{"compound": "otherwise hydrogen-covered germanium (001)-(2×1) surface", "system": "reaction Sb(CH3)3(g) → Sb(CH3)2* + CH3* (dissociative adsorption) at the two atoms of one dimer (bare Ge and bare Ge), 2.56 nm² surface cell", "method": "r2SCAN+rVV10", "d(Sb–Ge) at the TS (bond formed) [Å]": 3.28, "d(C–Ge) at the TS (bond formed) [Å]": 2.22, "d(Sb–C) at the TS (bond cleaved) [Å]": 2.64, "lower bound on the imaginary frequency of the transition state [cm^-1]": 168}